Compound; Space group; Case; Method; Remark; Result
Si(OEt)4 adsorbed on hydroxylated monoclinic HfO2(-111), with 2.3 terminal OH and 2.3 bridging OH per nm²; -; coverage 0.76 per nm², intact; RPBE-D3//r2SCAN+rVV10; not checked against measurements; adsorption energy (negative if bound) -1.83 eV
amorphous In-Zn-O with In:Zn = 1:5; -; "Zn atom (bonded to 4 O; 3.02 Å from the defect) at an O vacancy (charge 0; the missing O was bonded to 4 Zn; nearest metals Zn at 1.7 Å, Zn at 1.9 Å, Zn at 2.1 Å, Zn at 2.8 Å and Zn at 2.9 Å)"; DFT-r2SCAN; "not checked against measurements; a learned potential made the glass; it may ionize in a larger cell; with the core hole its sign may differ"; "initial-state Zn 1s binding-energy shift (relative to its element's mean in the defect-free film) -0.18 eV; initial-state Zn 1s binding-energy shift (relative to the same atom without the defect) 0.15 eV"
amorphous In-Ga oxide (In:Ga = 3:1); -; 54 In atoms, defect-free, quenched sample 3; HSE06 on r2SCAN geometries; "such values missed their lab check, which had only other elements; a learned potential made the glass"; "mean size of the quadrupole coupling C_Q of ¹¹⁵In (over all) 226 MHz; mean size of the quadrupole coupling C_Q of ¹¹⁵In (over the 20 bonded to 5 O) 235 MHz; mean size of the quadrupole coupling C_Q of ¹¹⁵In (over the 33 bonded to 6 O) 223 MHz"
clean GaN(11-20); -; reaction Ge (adatom) + Ga (top layer) → Ge (top layer) + Ga (adatom) (an adatom's exchange into the top layer), 1.14 nm² cell; transition-state theory on HSE06-D3(BJ)//r2SCAN+rVV10; not checked against measurements; "log10 of the rate constant of crossing the barrier in s⁻¹ (700 °C) 6.4; log10 of the rate constant of crossing the barrier in s⁻¹ (900 °C) 7.5; log10 of the rate constant of crossing the barrier in s⁻¹ (1100 °C) 8.3"
bixbyite In2O3; -; N_i, charge +1, spin 1, about C1 symmetry, nucleus: N with 1 O at 1.25 Å and 3 In at 2.25 to 2.42 Å, part of the defect and with the most spin; DFT-HSE06; -; net p spin on the atom (in its PAW sphere) 0.761 electrons
c-BN; -; H_i, charge 0, spin 1/2, about C3v symmetry, nucleus: B with 1 H at 1.31 Å and 3 N at 1.51 Å, with the most spin; DFT-HSE06; -; "quadrupole coupling eQVzz/h of ¹¹B -0.73 MHz; field-gradient asymmetry η 0.00; net spin on the atom (in its Voronoi cell) 0.388 electrons; net s spin on the atom (in its PAW sphere) 0.028 electrons; net p spin on the atom (in its PAW sphere) 0.354 electrons"
the reaction Ru(tmm)(CO)3(g) + 1/4 chd(g) → Ru(s) + 2/3 C6H6(g) + CH3CCH(g) + 3/2 CO2(g); -; chd: 1,3-cyclohexadiene, tmm: trimethylenemethane; CCSD(T) with measured sublimation enthalpies; -; reaction enthalpy at 298 K 0.30 eV
dissociative attachment of an electron to an isolated Ru(C3H5) molecule to give the allyl anion and atomic ruthenium; -; -; CCSD(T)//ωB97X-D3(BJ); "not checked against measurements; some of this molecule's thresholds have a large triples correction; an atom's spin-orbit lowering may be too small"; thermochemical threshold energy at 0 K 2.35 eV
Al3Ni5; Cmmm; a < b setting; r2SCAN + spin-orbit coupling; not checked against measurements; "ballistic conductance per area (across the (001) plane) 0.651 ×10¹⁵ S/m²; ballistic conductance per area (across the (100) plane) 0.663 ×10¹⁵ S/m²; ballistic conductance per area (across the (010) plane) 0.450 ×10¹⁵ S/m²; ballistic conductance per area (across the (110) plane) 0.580 ×10¹⁵ S/m²; ballistic conductance per area (across the (101) plane) 0.641 ×10¹⁵ S/m²; ballistic conductance per area (across the (011) plane) 0.622 ×10¹⁵ S/m²"
atomic Co adsorbed on Co/Si-terminated CoSi(100) precovered with 12.8 Si per nm²; -; surface cell area 1.56 nm²; r2SCAN+rVV10//rev-vdW-DF2; "the same calculation in rev-vdW-DF2 missed its lab check on clean surfaces; the surface itself rearranges; the layer rearranges into a higher form than its reference, and a lower one may exist; the energy of spin polarization is rev-vdW-DF2's; the slab's lower magnetic state isn't used; the clean surface's cell may differ in width"; change in adsorption energy from the clean surface (positive if weaker) -1.49 eV
tetragonal (P42/nmc) HfO2 with Al on 6.25% of the cation sites and Nb on 6.25% of the cation sites; -; clamped to the polar phase's (001) plane at 0% biaxial strain, in its own lowest orientation, one quasi-random Hf28Al2Nb2O64 cell; r2SCAN+rVV10; "not checked against measurements; the tetragonal cell is distorted, and is tetragonal only on average"; mean optical permittivity 4.70
wurtzite ZnO; P63mc; La on Zn's site; DD-RSH-CAM; "a further charge may be stable; this method missed its lab check"; "highest stable charge 1 e; lowest stable charge 0.00 e"
O interstitial in an amorphous Ga-Zn mixed oxide (Ga:Zn = 1:5 by moles of metal); -; site relaxing to a peroxide at q = 0, d(O–Zn) = 1.94, 2.00 Å on the first O and 1.96, 1.97 Å on the second, E_F = E_CBM, μ_O = ½E(O2); DFT-r2SCAN; "a learned potential made the glass; not checked against measurements, and a related check on crystals missed; one site in one model"; "formation energy (charge 0) 0.62 eV; formation energy (charge -2) -1.20 eV"
otherwise H-terminated 4H-SiC(000-1) with bilayer steps; -; reaction Cl* + H* → HCl(g) (recombinative desorption) at an atom of a step's edge and a top atom bonded to it (Si-Cl and C-H), 2.62 nm² surface cell; transition-state theory on HSE06-D3(BJ)//r2SCAN+rVV10; "r2SCAN+rVV10 missed its lab check on barriers; the products lie above the transition state; the saddle may be that of another motion"; "log10 of the rate constant of crossing the barrier in s⁻¹ (1100 °C) 1.8; log10 of the rate constant of crossing the barrier in s⁻¹ (1350 °C) 3.9; log10 of the rate constant of crossing the barrier in s⁻¹ (1600 °C) 5.5"
hydroxylated α-cristobalite SiO2(101) (single silanols, 4.9 OH/nm²); -; Cl atom (bonded to 2 Al) of intact adsorbed Al2Cl6, 0.61 nm⁻² coverage; r2SCAN+rVV10; "partly dissociated, with a bond stretched by over 18%; at best metastable, as a reacted form is lower"; "shortest bond length Cl-Al 2.25 Å; longest bond length Cl-Al 2.31 Å; height above the adsorbate-free surface's top heavy atom 0.8 Å"
[Ce(C4H4O6)(H2O)6]⁺ cation in water; -; "dodecahedral, doublet, ligand bound by 2 carboxyl O, protonated at alcohol O ×2; ligand, in any protonation state: L-tartrate"; B3LYP-D4/C-PCM with no outer waters; -; highest harmonic wavenumber 3839 cm-1
β-Si3N4(0001) with 6.0 NH2 and 6.0 NH per nm²; -; band of the rock of CH3 bonded to O (2 modes per cell) at the reacting site after the step N-H* + Hf(MeCp)2Me(OMe) → N-Hf(MeCp)2(OMe)* + CH4, 1.5 nm² cell; r2SCAN+rVV10; "such values missed their lab check in r2SCAN+rVV10; the product may have lower forms"; "harmonic wavenumber (intensity-weighted mean) 1178 cm-1; harmonic wavenumber with D in place of H 912 cm-1"
aqueous cleavage of the Zn-O bond of Zn(OH)(H2O)2-OZn(OH)(H2O)2 (a cluster model of an oxide of In, Ga, Zn or Sn, such as IGZO or ITO) by HF with H3O⁺; -; 3 additional explicit water molecules, 1 M preassociated etchant, incoming ligand binds to the metal first; ωB97M-V/C-PCM//B3LYP-D4; "this method missed its lab check; the change with temperature is unreliable; the metal has fewer neighbors than in many solids, so may react far more easily than its film; the metal may hold too few waters; ωB97M-V's barriers on metals are below measured ones; forms with a further bridge, which can be much lower, were left out"; log10 of the Eyring rate per bond in s⁻¹ (80 °C, 1 mol/L of preassociated etchant) 9.9
aqueous conversion of [Mn(HO2)(H2O)5]⁺ (octahedral, sextet, ligand bound by 1 O, protonated at O) to [Mn(HO2)(H2O)4]⁺ (trigonal bipyramidal, sextet, ligand bound by 1 O, protonated at O); -; "balanced by liquid water; ligand, in any protonation state: peroxide"; ωB97M-V/SMD//B3LYP-D4 with no outer waters; not checked against measurements; standard Gibbs energy change at 25 °C 7.6 kJ/mol
Pca21-phase ZrO2 doped with 12.5% Y and 6.25% Si (cation-site basis) and containing 3.12% compensating O vacancies (O-site basis); -; stress-free, single Zr26Y4Si2O62 special quasirandom structure, lowest-barrier path found without constraints for polarization reversal in 32 formula units; HSE06 on r2SCAN+rVV10 geometries; -; calculated band gap (at the transition state) 4.9 eV
OH-terminated amorphous InGaZnO4 (6.9 OH nm⁻²); -; "Br atom (bonded to Ga of the surface; accepting an H bond from O) of reacted HBr (split into Br (on Ga) and H (on O)), 0.86 nm⁻² coverage"; HSE06 ΔSCF on r2SCAN+rVV10 geometries; "its lab check passed, but had no case like this; one small patch, and a learned potential made the glass; the surface is metastable, as it has a lower form; other products may be lower"; core-level Br 3d5/2 binding energy (from the vacuum level of the adsorbate-free surface, calibrated to one measured line) 74.12 eV
La-doped monoclinic HfO2 (P21/c) with La on 18.8% of cation sites and charge-compensating vacancies on 4.69% of O sites; -; no applied stress, one SQS realization with cell contents Hf26La6O61; DFT-PBEsol; not checked against measurements; calculated band gap (counting any defect levels) 3.9 eV
alpha-Al2O3; -; N_i, most favourable atomic arrangement for each defect charge; DD-r2SCAN; "the same atoms are lower as another defect; a doubtful state; not checked against measurements"; "lowest principal value of the elastic dipole (positive if it expands the crystal) (charge -3, Fermi level at the valence band top) 9.0 eV; middle principal value of the elastic dipole (positive if it expands the crystal) (charge -3, Fermi level at the valence band top) 40.5 eV; highest principal value of the elastic dipole (positive if it expands the crystal) (charge -3, Fermi level at the valence band top) 45.0 eV"
the reaction NbBr5* + SiI3* → NbBr4* + SiBrI3* on Si-terminated NbSi2(10-12); -; -; harmonic transition-state theory on RPBE//rev-vdW-DF2; further bonds break past the saddle; "log10 of the forward rate constant in s⁻¹ (200 °C, per site at unit coverages) -0.7; log10 of the forward rate constant in s⁻¹ (300 °C, per site at unit coverages) 1.6; log10 of the forward rate constant in s⁻¹ (400 °C, per site at unit coverages) 3.3; log10 of the backward rate constant in s⁻¹ (300 °C, per site at unit coverages) 2.9"